Computed values

cubic Y2O3 in Ia-3, N on O's site next to a vacancy of Y, charge -1, spin 1/2, on the Y site with 6 O at a mean 2.28 Å, about C1 symmetry, nucleus: Y with 5 O at 2.21 to 2.34 Å and 1 N at 2.55 Å, 2.55 Å from the atom with the most spin by DD-PBE0 on HSE06 geometries (remark: this charge is never the stable one; the isotropic part lacks core polarization) => isotropic HFCC of ⁸⁹Y 5.88 MHz, Y-89 axial HFCC b (A∥ = a$_{iso}$ + 2b) -0.43 MHz